Calculations on tetragonal BGe<sub>2</sub>P (I-42d, no. 122) with DFT-LDA yield a cell volume per atom of 16.1 Å³ per atom. With r2SCAN+rVV10, we obtain for GaAl2P2As (Imm2) a cell volume per atom of 21.1 Å³ per atom.